First-principles data

HfGeO4 (Cmmm), neutral H interstitial, 24-atom cell / PBEsol / max. displacement of host atoms: 0.230 Å